Simulation summary

Q: What does r2SCAN meta-GGA give for LaMgPdGa2 (Imm2)?
A: The width of the hyperbolic frequency range is 0.00 eV and the avg. Im ε_inter for λ from 800 to 2500 nm is 35.